First-principles data

gaseous LaCl2Br, name: bromodichlorolanthanum
functional: r2SCAN-D4//ωB97X-D3(BJ)
ionization energy without geometry relaxation: 10.05 eV

H atom adsorbed on Mo(110) at a F precoverage of 10.7 nm⁻², A = 1.12 nm²
functional: r2SCAN+rVV10//rev-vdW-DF2
remark: the same calculation in rev-vdW-DF2 missed its lab check on clean surfaces; the layer has a lower arrangement that the search missed
formation energy E_f with respect to gaseous H2: -0.61 eV
change in adsorption energy relative to the clean surface (positive = weaker binding): 0.20 eV

tetragonal (P42/nmc) Hf0.5Zr0.5O2 with Si on 6.25% of the cation sites, clamped to the polar phase's (111) plane at +1% biaxial strain, in its own lowest orientation, one quasi-random Hf15Zr15Si2O64 cell
functional: r2SCAN+rVV10
remark: the tetragonal cell is distorted, and is tetragonal only on average
average effective coordination number of Si: 4.0
average bond length of Si: 1.668 Å
average effective coordination number of Hf: 6.2
average bond length of Hf: 2.109 Å
average effective coordination number of Zr: 6.6
average bond length of Zr: 2.145 Å

H interstitial in amorphous In-Ga-O (In:Ga = 3:1), simulation cell of 180 atoms, sample ID 1, Fermi level at the conduction band bottom, energies vs. ½H2
functional: HSE06
remark: a learned potential made the glass; not checked against measurements
minimum formation energy among the sites for charge +1: -1.36 eV
minimum formation energy across sites in the -1 charge state, excluding non-hydride configurations at -1: 0.78 eV